Compound  Symmetry  System  Functional  Remark  Volume [Å³/atom]
CoPt<sub>3</sub>O<sub>6</sub>  Cmmm  under 8 GPa  SevenNet-0 (machine-learned potential)  not the ground state  11.1
SrCa<sub>2</sub>Al  P4mm  -  r2SCAN  -  36.9
GaB2NSb2  P3m1  -  PBEsol+D4+SOC  -  15.7
Y<sub>2</sub>O<sub>2</sub>Se (yttrium oxyselenide)  P-3m1  +3.6% equibiaxial strain in (0001)  LDA  -  17.2